DFT results

Q: What does PBEsol ΔSCF on r2SCAN+rVV10 geometries give for an Al atom (bonded to O and 2 C, and to O of the surface) of intact adsorbed AlMe2(OiPr) on α-quartz SiO2(0001) with Si–O–Si bridges closing the surface and no hydroxyls (0.70 nm⁻² coverage) (remark: not checked against measurements)?
A: The ΔE_b(Al 2p3/2) relative to the Al site with bonds to O and 2 C in an isolated Me2Al(OiPr) molecule is -0.14 eV.

Q: What does r2SCAN ΔSCF on r2SCAN+rVV10 geometries give for a surface Al atom (bonded to 3 O, and to Co of the adsorbate; 0.4 Å above the adsorbate-free surface's top heavy atom) beside the adsorbed product of the step CCTBA → CO* + C11H10Co2O5* (CCTBA dissociates at its Co-C bond) on bare α-Al2O3(0001) (coverage 0.73 per nm²) (remark: its lab check passed, but had no case like this; the product may have lower forms)?
A: The Al 2p3/2 BE shift from the substrate signal is -0.52 eV, the initial-state contribution to the Al 2p3/2 core-level shift relative to the substrate peak is -0.36 eV and the final-state contribution to the Al 2p3/2 core-level shift relative to the substrate peak is -0.16 eV.

Task: estimate the r2SCAN ΔSCF on r2SCAN+rVV10 geometries result for a surface Al atom (bonded to 6 Ru and 3 Al, and to Ru of the adsorbate; 0.1 Å below the adsorbate-free surface's top heavy atom; one of 2 alike) beside intact adsorbed (2,4-dimethylpentadienyl)(ethylcyclopentadienyl)ruthenium on pristine RuAl (110) facet (1.00 nm⁻² coverage) (remark: its lab check passed, but had no case like this; partly dissociated, with a bond stretched by over 18%).
Answer: Al 2p3/2 BE shift from the substrate signal 0.09 eV, initial-state contribution to the Al 2p3/2 core-level shift relative to the substrate peak 0.24 eV and final-state contribution to the Al 2p3/2 core-level shift relative to the substrate peak -0.15 eV

Task: estimate the HSE06 ΔSCF on r2SCAN+rVV10 geometries result for an Al atom (bonded to 3 C, and to O of the surface) of intact adsorbed AlEt3 on hydroxylated monoclinic ZrO2(-111), with 4.5 bridging OH per nm² (coverage 0.75 per nm²) (remark: not checked against measurements; a bond of the surface opens).
Answer: ΔE_B(Al 2p3/2) vs. gas-phase Al(C2H5)3 (Al bonded to 3 C) -2.29 eV